Simulation summary

At the r2SCAN on r2SCAN+rVV10 geometries level, the reaction Si-H + HF → Si-F + H2 of one molecule with one Si-H bond in amorphous Si36N22C28H54 (SiCN:H, [H] = 39 at.%) (at one 1.49 Å bond picked for a low transition state, with the attacked Si bonded to 1 H, 2 N and 1 C, and the leaving H to 1 Si) (remark: the same calculation in r2SCAN+rVV10 missed its lab check on reaction energies; the glass is a bond-switching model) shows a reaction energy (from the free gas and the empty glass, with the by-product removed to the gas, negative if favourable) of -1.59 eV.
According to r2SCAN+rVV10//rev-vdW-DF2, the elementary step HCO* + * → CO* + H* on Co(0001) (remark: not checked against measurements) has a reaction energy (each species adsorbed separately) of -1.00 eV.
At the ωB97M-V//r2SCAN+rVV10 level, the reaction SnH3* → SnH* + H2(g) (elimination from an adsorbed fragment; the group's H leaves with one of its own H atoms) at the two atoms of one dimer (Si-SnH3 and Si-H) on otherwise hydrogen-covered silicon (001)-(2×1) surface (2.36 nm² cell) (remark: not checked against measurements; the surface rearranged as it relaxed) shows a reaction energy (to the separated products) of 0.74 eV, a reaction energy (to the adsorbed products, before desorption) of 0.63 eV and a desorption energy of the gaseous product of 0.11 eV.
At the rev-vdW-DF2 level, the CH3CNCH3* + O* → CH3NCCH2* + OH* step on the (111) surface of Cu (remark: not checked against measurements) shows a reaction energy (each species adsorbed separately) of 0.24 eV.